Computed values

With r2SCAN, we obtain for an O atom (bonded to 3 Ga; 3.75 Å from the defect) at an O vacancy holding two H (charge +2; as one H on metal and a hydroxyl; the missing O was bonded to 2 Ga and 1 Zn; nearest metals Ga at 1.9 Å, Ga at 2.2 Å, Zn at 2.6 Å, Ga at 3.0 Å and Ga at 3.6 Å) in a-InGaZnO (In:Ga:Zn = 1:4:1) (remark: such values missed their lab check; a learned potential made the glass) a quadrupole coupling C_Q of ¹⁷O of 6.34 MHz and a field-gradient asymmetry η of 0.06.
With r2SCAN ΔSCF on r2SCAN+rVV10 geometries, we obtain for a surface Ga atom (bonded to 3 As, and to N of the adsorbate; 0.3 Å below the adsorbate-free surface's top heavy atom; one of 2 alike) beside intact adsorbed Ti(NMe2)4 on pristine GaAs(110) (surface concentration Γ = 0.74 nm⁻²) (remark: its lab check passed, but had no case like this; its calibration, in a metal, may not carry over) a core-level Ga 2p3/2 binding energy (from the vacuum level of the adsorbate-free surface, calibrated to one measured line) of 1121.75 eV.
Calculations on the reaction O-H* + Ta(NtBu)(NEt2)3 → O-Ta(NtBu)(NEt2)2* + HNEt2 (first ligand exchange) on OH-terminated amorphous HfO2 (6.7 OH/nm²) (1.19 nm² simulation cell) with r2SCAN+rVV10 (remark: this method missed its lab check on barriers; a barrierless path may exist; one patch of a glass that a learned potential made; other bonds change too) yield an overall barrier (largest rise from any state to a later one, desorption included) of 0.73 eV.
With HSE06, we obtain for a Ga dangling bond (backed by two As and one O) with added NH2 near the interface of Al2O3 on Ga-terminated GaAs(001) (interface 1 (cation-terminated upper (001) face of GaAs under Al2O3), 0.7 Å into GaAs) (remark: one site in one model; shallow levels aren't counted; a lower structure may be missing; the passivant also bonds to other atoms) a stable charge across the gap of GaAs of 0.00 e.
With r2SCAN, we obtain for an O atom (bonded to 2 Ga and 1 Zn; 3.95 Å from the defect) at interstitial H (charge +1; as a hydroxyl; nearest metals Zn at 2.3 Å, Zn at 2.3 Å, Zn at 2.4 Å, Zn at 2.6 Å and Zn at 2.9 Å) in Ga-Zn-O in the amorphous phase (Ga:Zn at. ratio 1:5) (remark: such values missed their lab check; a learned potential made the glass) a quadrupole coupling C_Q of ¹⁷O of 5.97 MHz and a field-gradient asymmetry η of 0.61.
Calculations on a W-for-Sb substitution in antimonselite (antimony selenide) (Wyckoff position 4c, coordinated by 5 Se at an average distance of 2.84 Å) with DD-RSH-CAM (remark: this charge state isn't settled) yield a distance from the W atom to its nearest neighbour, Se (charge -1) of 2.57 Å, a displacement of the W atom from the lattice site (charge -1) of 0.39 Å, a distance from the W atom to its nearest neighbour, Se (charge -2) of 2.57 Å and a displacement of the W atom from the lattice site (charge -2) of 0.27 Å.
With LAK on r2SCAN geometries, we obtain for Sc-substituted GaAs (F-43m, 1.56% Sc occupancy on the Ga site, 3.4×10²⁰ cm⁻³) (periodically repeated neutral dopants, lattice constants fixed at the undoped r2SCAN values, no SOC) (remark: not checked against measurements) a number of free carriers per dopant in the host's bands of 0.00.
With r2SCAN+rVV10, we obtain for a surface O atom (bonded to H and 2 Ti; 0.8 Å below the adsorbate-free surface's top heavy atom) beside intact adsorbed EtCOOH on surface-hydroxylated anatase TiO2(001) (4.7 OH_t/nm²) (surface concentration Γ = 0.78 nm⁻²) (remark: the real surface's full reconstruction is left out) a bond length O-H of 0.97 Å, a shortest bond length O-Ti of 1.92 Å and a longest bond length O-Ti of 2.58 Å.
Calculations on the second transition state in the aqueous oxidation of the Si-H bond of SiH-H on an edge of a ten-atom cage cut from silicon and capped with H, as on a (100) face (a cluster model of silicon) by H2O2 with F⁻ (3 further explicit waters, etchant at 1 mol/L, its parts already together, multistep oxidation; at this point: H-O forms, Si-H breaks, O-O breaks and H transfer) with B3LYP-D4/C-PCM yield a Si-H distance (bond to the leaving group) of 1.563 Å and a magnitude of the imaginary frequency of 681 cm-1.
Calculations on the ALD surface step Si2H6* + F* → SiH3SiH2* + HF* on Rh(111) with 9.9 nm⁻² of preadsorbed F (periodic surface cell of 1.01 square nanometres) with rev-vdW-DF2 (remark: not checked against measurements; it may split as it lands; an adsorbed state may be short-lived) yield a reaction energy (each species adsorbed separately) of -1.84 eV.
Calculations on an N atom (bonded to 5 Ti at 2.04 to 2.11 Å; 2.2 Å from the defect's centre; 4.2 Å into the electrode from the electrode's other outer plane) at a Ti vacancy (4.2 Å into the electrode from the electrode's outer plane) in a stack of monoclinic HfO2(010) between TiN(001) electrodes with 3.7 more O per nm² with PBEsol ΔSCF on r2SCAN geometries (remark: atoms' shifts narrowly missed their lab check; one small model of the interface) yield a core-level N 1s binding-energy shift (relative to the same atom without the defect) of -0.57 eV, an initial-state part of the N 1s shift (relative to the same atom without the defect) of -0.52 eV and a final-state (screening) part of the N 1s shift (relative to the same atom without the defect) of -0.05 eV.
Calculations on a rearranged form of fluorinated α-Al2O3(1-102), with terminal F and bridging F, after adsorbing 6.6 HF per nm² (in-plane supercell area: 1.22 nm2) with r2SCAN+rVV10 (remark: a rebuilt layer, which a real surface needn't reach; from a provisional projection) yield a mean ICOHP of the intact back bonds to F, O before the modification (lifted surface Al bonded to 2 F of the added atoms) of -5.11 eV and a mean ICOHP of the intact back bonds to F, O after the modification (lifted surface Al bonded to 2 F of the added atoms) of -5.22 eV.